α-cristobalite SiO2(101) slab with 4.9 single Si–OH groups per square nanometer of surface, reaction O-H* + Ge2H6 → O-GeH3* + GeH4 (first ligand exchange; GeH3 = germyl), 1.63 nm² cell / transition-state theory on HSE06-D3(BJ)//r2SCAN+rVV10 with a ωB97M-V cluster correction (remark: r2SCAN+rVV10 missed its lab check on barriers) / log10 of the barrier-crossing rate in s⁻¹ per vacant site from the gas phase at 100 °C and 1 Torr -20.9 / log10 of the barrier-crossing rate in s⁻¹ per vacant site from the gas phase at 200 °C and 1 Torr -16.3 / log10 of the barrier-crossing rate in s⁻¹ per vacant site from the gas phase at 300 °C and 1 Torr -13.3 / log10 of the barrier-crossing rate in s⁻¹ per vacant site from the gas phase at 400 °C and 1 Torr -11.1 / log10 surface reaction rate constant (s⁻¹, from the adsorbed state, 100 °C) -15.2 / log10 surface reaction rate constant (s⁻¹, from the adsorbed state, 200 °C) -9.6
fluorine-passivated Ge(100)-2×1 surface with one fluorine atom on each dimer atom, etch step (*Ge)2(*GeF)GeF + NH3(g) → (*Ge)2(*GeF)Ge(NH2) + HF(g) (NH3 replacing F), 1.28 nm² cell / transition-state theory on HSE06-D3(BJ)//r2SCAN+rVV10 (remark: r2SCAN+rVV10 missed its lab check on barriers; a lower path may exist; the products lie above the transition state) / log₁₀ of the barrier-crossing rate (s⁻¹ per free site) from the gas phase at 600 °C and 1 Torr 4.0 / log10 of the elementary-step rate constant in s⁻¹ from the adsorbed state at T = 25 °C 7.3 / log10 of the elementary-step rate constant in s⁻¹ from the adsorbed state at T = 250 °C 9.4 / log10 of the elementary-step rate constant in s⁻¹ from the adsorbed state at T = 600 °C 10.5
(11-20)-oriented AlN surface, otherwise free of adsorbates, reaction NH3(g) + C2H5* → NH2* + C2H6(g) (exchange with a surface group; the molecule's H atom bonds to the surface group's C atom, and the rest of the molecule stays on the surface) at a surface Al atom, a neighbouring N bears H, 1.07 nm² cell / transition-state theory on HSE06-D3(BJ)//r2SCAN+rVV10 (remark: not checked against measurements) / log10 of the barrier-crossing rate in s⁻¹ per vacant site from the gas phase at 1100 °C and 1 Torr 3.9 / log10 of the barrier-crossing rate in s⁻¹ per vacant site from the gas phase at 1350 °C and 1 Torr 3.8 / log10 of the barrier-crossing rate in s⁻¹ per vacant site from the gas phase at 1600 °C and 1 Torr 3.8 / log10 surface reaction rate constant (s⁻¹, from the adsorbed state, 1100 °C) 8.3 / log10 surface reaction rate constant (s⁻¹, from the adsorbed state, 1350 °C) 9.1 / log10 surface reaction rate constant (s⁻¹, from the adsorbed state, 1600 °C) 9.7
4H-SiC(0001) with one hydrogen atom on every top Si atom, reaction Si-H* + WF6 → Si-WF5* + HF (ligand exchange on a hydrogen-ended surface), 0.98 nm² cell / transition-state theory on r2SCAN+rVV10 (remark: not checked against measurements; a lower path may exist; on the hexagonally stacked one of this polytype's two terraces) / log10 of the barrier-crossing rate in s⁻¹ per vacant site from the gas phase at 100 °C and 1 Torr -36.8 / log10 of the barrier-crossing rate in s⁻¹ per vacant site from the gas phase at 200 °C and 1 Torr -28.7 / log10 of the barrier-crossing rate in s⁻¹ per vacant site from the gas phase at 300 °C and 1 Torr -23.3 / log10 of the barrier-crossing rate in s⁻¹ per vacant site from the gas phase at 400 °C and 1 Torr -19.5 / log10 surface reaction rate constant (s⁻¹, from the adsorbed state, 100 °C) -28.4 / log10 surface reaction rate constant (s⁻¹, from the adsorbed state, 200 °C) -19.8
GaN(10-10), outermost Ga atoms each bonded to one NH2, outermost N atoms each bonded to one H, reaction NH2* + N2H4 → NHNH2* + NH3 (surface group's replacement), 0.99 nm² cell / transition-state theory on RPBE//r2SCAN+rVV10 (remark: not checked against measurements; a lower path may exist) / log10 r (r in s⁻¹ per free site), from the gas phase at 1 Torr and 100 °C -27.1 / log10 r (r in s⁻¹ per free site), from the gas phase at 1 Torr and 200 °C -21.2 / log10 r (r in s⁻¹ per free site), from the gas phase at 1 Torr and 300 °C -17.3 / log10 r (r in s⁻¹ per free site), from the gas phase at 1 Torr and 400 °C -14.5
5-coordinate surface site on α-AlF3(01-12), ligand transfer F* + SiBr4 → Br* + SiFBr3, which hands Br to a top Al atom (originally bonded to 5 F), 1.92 nm² cell / transition-state theory on HSE06-D3(BJ)//r2SCAN+rVV10 (remark: r2SCAN+rVV10 missed its lab check on barriers; the products lie above the transition state) / log10 r (r in s⁻¹ per free site) from the gas phase at 1 Torr, 150 °C 3.8 / log10 r (r in s⁻¹ per free site) from the gas phase at 1 Torr, 250 °C 3.1 / log10 r (r in s⁻¹ per free site) from the gas phase at 1 Torr, 350 °C 2.6 / log10 k_ads→TS (s⁻¹) at 150 °C, adsorbed state as reactant 9.6 / log10 k_ads→TS (s⁻¹) at 250 °C, adsorbed state as reactant 10.2 / log10 k_ads→TS (s⁻¹) at 350 °C, adsorbed state as reactant 10.6
Si(100)-(2×1), with one NH2 and one H on each dimer, and every NH2 on the same side of the row, reaction N-H* + Si2Cl6 → N-Si(SiCl3)Cl2* + HCl (first ligand exchange; SiCl3 = trichlorosilyl), 1.18 nm² cell / transition-state theory on rev-vdW-DF2//r2SCAN+rVV10 (remark: r2SCAN+rVV10 missed its lab check on barriers) / log10 of the barrier-crossing rate in s⁻¹ per vacant site from the gas phase at 100 °C and 1 Torr 2.8 / log10 of the barrier-crossing rate in s⁻¹ per vacant site from the gas phase at 200 °C and 1 Torr 2.0 / log10 of the barrier-crossing rate in s⁻¹ per vacant site from the gas phase at 300 °C and 1 Torr 1.5 / log10 of the barrier-crossing rate in s⁻¹ per vacant site from the gas phase at 400 °C and 1 Torr 1.1
otherwise H-terminated diamond(001)-(2×1) surface, reaction B(CH3)3(g) → B(CH3)2* + CH3* (dissociative adsorption) at the two atoms of one dimer (bare C and bare C), 1.01 nm² cell / transition-state theory on ωB97M-V//r2SCAN+rVV10 (remark: r2SCAN+rVV10 missed its lab check on barriers) / log10 r (r in s⁻¹ per free site), from the gas phase at 1 Torr and 700 °C -2.4 / log10 r (r in s⁻¹ per free site), from the gas phase at 1 Torr and 900 °C -2.1 / log10 r (r in s⁻¹ per free site), from the gas phase at 1 Torr and 1100 °C -1.8 / log10 k_ads→TS (k in s⁻¹) at 700 °C 6.6 / log10 k_ads→TS (k in s⁻¹) at 900 °C 7.2 / log10 k_ads→TS (k in s⁻¹) at 1100 °C 7.6
LaCl3(10-10) surface, ligand transfer Cl* + H(Me2amd) → Me2amd* + HCl (Me2amd = N,N'-dimethylacetamidinate), which hands Me2amd to a top La atom (originally bonded to 8 Cl), 1.96 nm² cell / transition-state theory on RPBE//r2SCAN+rVV10 (remark: r2SCAN+rVV10 missed its lab check on barriers; a lower path may exist) / log10 r (r in s⁻¹ per free site) from the gas phase at 1 Torr, 250 °C -12.7 / log10 r (r in s⁻¹ per free site) from the gas phase at 1 Torr, 350 °C -10.7 / log10 k_ads→TS (s⁻¹) at 150 °C, adsorbed state as reactant -4.7 / log10 k_ads→TS (s⁻¹) at 250 °C, adsorbed state as reactant -1.3 / log10 k_ads→TS (s⁻¹) at 350 °C, adsorbed state as reactant 1.0
(0001)-oriented α-Al2O3 with a hydroxylated surface, 15.3 bridge-bonded OH per nm², reaction O-AlEt2* + O3 → O-AlEt(CH2CH2-OOOH)* (oxidant's insertion; following O-H* + AlEt3 → O-AlEt2* + C2H6; the grafted Al is bonded to one O and one OH of the surface), 1.37 nm² cell / transition-state theory on RPBE//r2SCAN+rVV10 (remark: not checked against measurements; a barrierless path may exist; a lower path may exist; one determinant describes ozone poorly) / log10 r (r in s⁻¹ per free site), from the gas phase at 1 Torr and 100 °C -0.3 / log10 r (r in s⁻¹ per free site), from the gas phase at 1 Torr and 200 °C 0.2 / log10 r (r in s⁻¹ per free site), from the gas phase at 1 Torr and 300 °C 0.5 / log10 r (r in s⁻¹ per free site), from the gas phase at 1 Torr and 400 °C 0.8
Cl/Si0.5Ge0.5(100)-(2×1) at a coverage of one Cl on each dimer atom, etch step (*Si)2SiCl2 + HCl(g) → (*Si)SiCl3 + *SiH (HCl breaking the Si-Si back bond; once the site has reacted with 1 HCl), at the Si that starts bonded to Cl at 2.06, Cl at 2.07, Si at 2.36 and Si at 2.38 Å, whose 2.38 Å bond breaks, 1.22 nm² cell / transition-state theory on rev-vdW-DF2//r2SCAN+rVV10 (remark: r2SCAN+rVV10 missed its lab check on barriers; includes the strain of a crowded layer; one random arrangement of the alloy; other bonds change too) / log₁₀ of the barrier-crossing rate (s⁻¹ per free site) from the gas phase at 25 °C and 1 Torr -19.3 / log₁₀ of the barrier-crossing rate (s⁻¹ per free site) from the gas phase at 250 °C and 1 Torr -10.0 / log₁₀ of the barrier-crossing rate (s⁻¹ per free site) from the gas phase at 600 °C and 1 Torr -4.9 / log10 of the elementary-step rate constant in s⁻¹ from the adsorbed state at T = 25 °C -13.7 / log10 of the elementary-step rate constant in s⁻¹ from the adsorbed state at T = 250 °C -3.5
clean GaAs(001)-c(4×4)α, reaction CCl4(g) → CCl3* + Cl* (dissociative adsorption; CCl3 goes to the As atom and Cl to the Ga atom) at the two atoms of one dimer (bare Ga and bare As), the dimer is the middle one of its block, 1.28 nm² cell / transition-state theory on RPBE//r2SCAN+rVV10 (remark: r2SCAN+rVV10 missed its lab check on barriers) / log10 r (r in s⁻¹ per free site), from the gas phase at 1 Torr and 400 °C -1.4 / log10 r (r in s⁻¹ per free site), from the gas phase at 1 Torr and 550 °C -0.6 / log10 r (r in s⁻¹ per free site), from the gas phase at 1 Torr and 700 °C -0.1
clean (010)-oriented α-MoO3 slab, ligand transfer O* + WOF4 → O-WOF3* + F*, which hands F to a top Mo atom (originally bonded to 6 O), 1.29 nm² cell / transition-state theory on HSE06-D3(BJ)//r2SCAN+rVV10 (remark: not checked against measurements; a higher saddle may lie on the way; a lower path may exist; the slab may be too thin) / log10 r (r in s⁻¹ per free site) from the gas phase at 1 Torr, 150 °C -8.4 / log10 r (r in s⁻¹ per free site) from the gas phase at 1 Torr, 250 °C -6.8 / log10 r (r in s⁻¹ per free site) from the gas phase at 1 Torr, 350 °C -5.7 / log10 k_ads→TS (s⁻¹) at 150 °C, adsorbed state as reactant -2.9 / log10 k_ads→TS (s⁻¹) at 250 °C, adsorbed state as reactant -0.1 / log10 k_ads→TS (s⁻¹) at 350 °C, adsorbed state as reactant 1.9
pristine monoclinic HfO2(001), etch step *HfCl + HCl(g) → *HfCl-Cl + H (on 1 O), where Cl is shared with Hf (HCl splitting its H-Cl bond; once the site has reacted with 1 HCl), 1.06 nm² cell / transition-state theory on r2SCAN+rVV10 (remark: not checked against measurements; the surface is metastable, as it has a lower form) / log10 r (r in s⁻¹ per free site) from the gas phase at 1 Torr, 250 °C 4.8 / log10 r (r in s⁻¹ per free site) from the gas phase at 1 Torr, 600 °C 3.9
hydroxylated bixbyite In2O3(111), with 3.4 bridging OH per nm², reaction O-SnI3* + H2O → O-SnI2(OH)* + HI (co-reactant's ligand exchange; following O-H* + SnI4 → O-SnI3* + HI; the grafted Sn is bonded to one O and one OH of the surface), 1.78 nm² cell / transition-state theory on r2SCAN+rVV10 (remark: this method missed its lab check on barriers; a higher saddle may lie on the way; a lower path may exist; the barrier may be largely the molecule's release from another site; the products lie above the transition state) / log10 r (r in s⁻¹ per free site), from the gas phase at 1 Torr and 300 °C -1.1 / log10 r (r in s⁻¹ per free site), from the gas phase at 1 Torr and 400 °C -0.5 / log10 k_ads→TS (k in s⁻¹) at 100 °C -6.3 / log10 k_ads→TS (k in s⁻¹) at 200 °C -2.2 / log10 k_ads→TS (k in s⁻¹) at 300 °C 0.6 / log10 k_ads→TS (k in s⁻¹) at 400 °C 2.5
β-Si3N4(0001) (NH2: 6.0/nm², NH: 6.0/nm²), reaction N-H* + AlHMe2 → N-AlMe2* + H2 (first ligand exchange), 1.50 nm² cell / transition-state theory on HSE06-D3(BJ)//r2SCAN+rVV10 with a ωB97M-V cluster correction (remark: r2SCAN+rVV10 missed its lab check on barriers) / log10 of the barrier-crossing rate in s⁻¹ per vacant site from the gas phase at 400 °C and 1 Torr 1.6 / log10 surface reaction rate constant (s⁻¹, from the adsorbed state, 100 °C) -4.0 / log10 surface reaction rate constant (s⁻¹, from the adsorbed state, 200 °C) -0.4 / log10 surface reaction rate constant (s⁻¹, from the adsorbed state, 300 °C) 1.9 / log10 surface reaction rate constant (s⁻¹, from the adsorbed state, 400 °C) 3.5
bare A face of InP(111) reconstructed with 2×2 periodicity, reaction AsH3(g) → AsH2* + H* (dissociative adsorption; AsH2 goes to the In atom and H to the P atom) at two bonded surface atoms (bare In and bare P), 1.80 nm² cell / transition-state theory on ωB97M-V//r2SCAN+rVV10 (remark: r2SCAN+rVV10 missed its lab check on barriers) / log10 r (r in s⁻¹ per free site), from the gas phase at 1 Torr and 400 °C -3.4 / log10 r (r in s⁻¹ per free site), from the gas phase at 1 Torr and 550 °C -2.3 / log10 r (r in s⁻¹ per free site), from the gas phase at 1 Torr and 700 °C -1.4 / log10 k_ads→TS (k in s⁻¹) at 400 °C 3.8 / log10 k_ads→TS (k in s⁻¹) at 550 °C 5.3 / log10 k_ads→TS (k in s⁻¹) at 700 °C 6.4